Computed values

HSE06+D3(BJ) run on N vacancy with added F near the interface of h-BN on monolayer MoS2, 1.8 Å into the h-BN from interface 1 (remark: one site in one model; this method missed its lab check) finished: 11B isotropic hyperfine interaction at the main spin-bearing atom, charge state +1 = 397.6 MHz